Simulation summary

monoclinic In3 Pd7(110) slab (space group C2/m, no. 12), slab thickness = 7.8 Å
functional: r²SCAN
work function Φ: 4.48 eV

Al3 Ga2 Zr1, slab cut parallel to the (001) plane, thickness ≈ 12 Å, indices referred to the ordered cell, In substituted for the outermost Al
functional: PBEsol
work function Φ: 4.01 eV

tetragonal As2 Co1 U1(100) slab (space group P4/nmm, no. 129), slab thickness = 7.8 Å
functional: PBEsol
work function Φ: 4.09 eV

tetragonal Cu4 Pt3(101) slab (space group I4/mmm, no. 139), slab thickness = 8.2 Å
functional: HSEsol
work function Φ: 4.98 eV

Ta4Nb4Mo, (110) film, about 14 Å thick (on the ordered crystal's own axes), with Ti for the outermost Nb
functional: HSE06
remark: doubtful
work function Φ: 4.21 eV

Hf2ZrIn3 (space group Cmmm), (010) surface, 13.1 Å film
functional: PBEsol
work function Φ: 3.98 eV

tetragonal Mn2 Nb1 Zr1(110) slab (space group P4/mmm, no. 123), slab thickness = 4.3 Å
functional: LDA
work function Φ: 3.73 eV

trigonal Ag2 Bi1 In5 Ni2(11-20) slab (space group P3m1, no. 156), slab thickness = 9.0 Å
functional: HISS
work function Φ: 4.12 eV

Al1 Ca1 Ni1, slab cut parallel to the (010) plane, thickness ≈ 8 Å, indices referred to the ordered cell, Co substituted for the outermost Ni
functional: PBEsol
work function Φ: 3.15 eV

hexagonal Ag1 In3 Ir2 Y3(10-10) slab (space group P-62m, no. 189), slab thickness = 6.6 Å
functional: r²SCAN
work function Φ: 3.21 eV

Sn, (110) film, about 8 Å thick, with Ge for the outermost Sn
functional: BLYP
work function Φ: 3.71 eV

rhombohedral Au6 Cu1 Sn12(10-11) slab (space group R-3, no. 148), slab thickness = 7.7 Å
functional: r2SCAN+rVV10
work function Φ: 4.33 eV

Se10 Sn1 Zr4, Sc substitutional on Zr (Sc<sub>Zr</sub>) (site 1 of 2) in a sheet, dopant: Sc, 25%
functional: LDA
remark: doubtful
work function Φ: 6.30 eV

monoclinic Se5 Y6 Zn1(010) slab (space group C2/m, no. 12), slab thickness = 6.1 Å
functional: r²SCAN
work function Φ: 2.76 eV

tetragonal Ga2 Mg1(110) slab (space group I4/mmm, no. 139), slab thickness = 6.4 Å
functional: GAM
work function Φ: 3.77 eV

cubic Mg1 Pd2 Zr1(110) slab (space group Fm-3m, no. 225), slab thickness = 11.4 Å
functional: PBEsol
work function Φ: 3.95 eV